Simulation summary

K2PdBr3Cl [Amm2] by r²SCAN (remark: doubtful: it includes the strain energy of another functional's geometry) -> mixing energy relative to K₂PdCl₄ and K₂PdBr₄ in the P4/mmm structure 0.831 meV/atom
Mg2SnSiN4 [Pc] by PET-OMAD-S (machine-learned potential) -> Hill shear modulus 76.84 GPa, VRH-averaged elastic modulus E 195.9 GPa, maximum zone-centre phonon frequency ω_max of the modelled cell 813.2 cm⁻¹, Hill-averaged Poisson ratio 0.274, longitudinal sound velocity v_l (polycrystalline) 7.616 km/s, isotropic aggregate V_S 4.247 km/s
TiVGe₂ [No. 25] by PBE -> D(E) averaged from about 0.4 eV below to about 0.4 eV above E_F 0.705 states/eV per atom
In5As2Sb3 [R3m], Mg substituting for In (site 2 of 5), 6.67% Mg by PBEsol -> a-axis length 4.471 angstrom, cell length c 55.19 angstrom, average of the 4 shortest interatomic distances from the doping site 2.702 angstrom, relative change in mean atomic volume -0.657 %
Ge4S3Se5 [C2], (100) surface, 5.1 Å film by PBE0@PBE -> calculated minimum vertical band gap 3.209 eV
MgSnCS [No. 160], (112̄0) slab, t_film = 3.8 Å by HSE06 -> E_vac − E_CBM 4.05 eV
Ruddlesden–Popper Cs₂CdCl₄ [No. 139], (100) slab, t_film = 8.1 Å by HSE06 -> IP 6.74 eV
FeNi₂ [No. 10], (001) slab, t_film = 18.1 Å by optB88-vdW -> calculated electronic band gap 0.00 eV
Sb2STe2 [R3m] by PBE+D3(BJ) -> elastic modulus C13 27.81 GPa, elastic modulus C33 50.14 GPa, elastic modulus C44 35.97 GPa
zinc-blende Si₀.₅Ge₀.₅ [No. 216] by PET-OMat-S (machine-learned potential) -> atomic volume 21.9 Å3/atom
ordered InSe₀.₅S₀.₅ [No. 160] by LDA -> calculated minimum vertical band gap 0.365 eV
1T-TiS2 [P-3m1], neutral Ti interstitial, under +1.5% of biaxial strain in the (0001) plane, 27-atom cell by PBE+D3(BJ) (remark: doubtful) -> D(E) averaged from about 0.4 eV below to about 0.4 eV above E_F 0.456 states/eV per atom
BaGeO3 [P63/mmc] by SevenNet-0 (machine-learned potential) -> elastic modulus C11 121.3 GPa, elastic modulus C12 51.54 GPa, elastic modulus C13 25.04 GPa, elastic modulus C33 285.3 GPa, elastic modulus C44 -2.82 GPa, maximum zone-centre phonon frequency ω_max of the modelled cell 623.5 cm⁻¹
SiS₂ [No. 14], 2D form, thickness 1 layer by r²SCAN+rVV10 -> harmonic average of the effective mass of holes over crystal directions 1.506 m_0
ordered Al₀.₅Ga₀.₅P₀.₂₅As₀.₇₅ [No. 6], neutral V_Al (next to 4 As), 32 atoms per supercell, pure elements as reference by PBEsol (remark: doubtful) -> ΔE_f 3.87 eV
ordered Ga₃.₅Al₀.₅NP₃ [No. 160], Zn_Ga (site 2 of 7), x_Zn = 4.76% by PBE -> a-axis length 3.713 angstrom, cell length c 73.65 angstrom, mean shortest interatomic distance from the doping site 2.032 angstrom, relative change in mean atomic volume -0.439 %
GeSe₂ [No. 43], (010) slab, t_film = 22.1 Å by HSE06 -> E_vac − E_CBM 4.44 eV
NiSbS [P213], neutral S vacancy, 24-atom cell by PBEsol -> D(E) averaged from about 0.4 eV below to about 0.4 eV above E_F 0.461 states/eV per atom
ZrTiGe2Si2 [C2], (100) surface, 8.7 Å film by LDA -> D(E) averaged from about 0.2 eV below to about 0.2 eV above E_F 0.525 states/eV per atom
ordered CdTe₀.₂₅Se₀.₇₅ [No. 215] by optB88-vdW -> bulk modulus B 44 GPa
CsSrBrCl2 [P4mm] by GW (G₀W₀@PBE) -> calculated electronic band gap 7.21 eV
ordered PbS₀.₅Se₀.₅ [No. 31], (100) slab, t_film = 8.6 Å by LDA -> IP 4.75 eV
TiSnSe4 [P3m1], Cr substituting for Sn, 1 in 4 by rVV10 (remark: doubtful: the moment doesn't fit the electron count, so bands are partly filled on this k-mesh) -> total magnetization of the cell 2.535 Bohr magnetons, highest spin moment of any atom 2.577 Bohr magnetons
HfIr3 [Pm-3m] by r²SCAN (remark: doubtful: it includes the strain energy of another functional's geometry) -> ΔE_f -0.88 eV per atom
Sb₂Te₃ [No. 166], 2D form, thickness 1 layer by PBE+D3(BJ) -> mean NN distance 3.017 angstrom, vertical distance between the top and bottom atoms 7.394 angstrom, a-axis length 4.228 angstrom
β-quartz SiO₂ by PBEsol (remark: doubtful) -> harmonic average of the effective mass of holes over crystal directions 2.772 m_0
TaW3S6Te2 [P3m1], neutral Te vacancy (next to 3 W), 36-atom cell, from the pure elements by PBE (remark: doubtful: it includes the strain energy of another functional's geometry) -> ΔE_f 0.55 eV
BaZrO3 [P63/mmc] by PBEsol -> a-axis length 5.973 angstrom, cell length c 14.74 angstrom
ordered Al₀.₂₅In₀.₅Ga₀.₂₅As [No. 111] by PET-OMAD-S+D3(BJ) (machine-learned potential) -> maximum zone-centre phonon frequency ω_max of the modelled cell 341.6 cm⁻¹, mixing energy relative to In₃GaAs₄ and Al₃GaAs₄ in the P4̄3m structure 6.159 meV/atom
TiTa [Cmmm], (100) surface, 8.1 Å film by PBE (remark: doubtful: it includes the strain energy of another functional's geometry) -> specific surface energy 1.98 J/m^2
ordered In₀.₅Ga₀.₅As₀.₇₅Sb₀.₂₅ [No. 160] by PET-MAD-S 1.6 (machine-learned potential) -> bulk modulus B 55 GPa
bulk Janus 3R-MoSSe, 2D form, thickness 1 layer by optB86b-vdW (remark: doubtful) -> E_vac − E_CBM 4.48 eV